Computed values

Within r2SCAN, Sc<sub>5</sub>Ru<sub>4</sub>Rh (space group P4/mmm, No. 123) is found to have a volume of 16.3 Å³/atom.

Within r2SCAN, Hf<sub>2</sub>ZrNbN (space group P4/mmm, No. 123) is found to have a volume of 17.8 Å³/atom.